First-principles data

r²SCAN predicts that Hf(Th) in ThTiB4 (No. 65) (on 1 of 4 sublattice sites) has a unit cell dimension a of 7.513 Å, a unit-cell parameter b of 9.620 Å, a lattice constant c of 3.646 Å, an average of the 18 shortest interatomic distances from the doping site of 2.844 Å and a volumetric strain based on volume per atom of -3.904 %. GGA-PBE predicts that NiGe (nickel germanide) (No. 59) has a unit cell dimension a of 3.288 Å, a unit-cell parameter b of 3.344 Å, a lattice constant c of 4.863 Å, a ρ of 8.158 g/cm3, a mean nearest-neighbour (NN) spacing of 2.382 Å and a smallest interatomic separation of 2.382 Å.